* zinc-blende AsGa, point defect Sn_As, charge state +1, 2 unpaired electrons: r²SCAN (remark: rough, as its electronic state depends on the k-points) minimum tin–gallium separation r_min 2.54 angstrom, interatomic distance r between Sn and its 2nd–4th closest Ga atoms 2.60 angstrom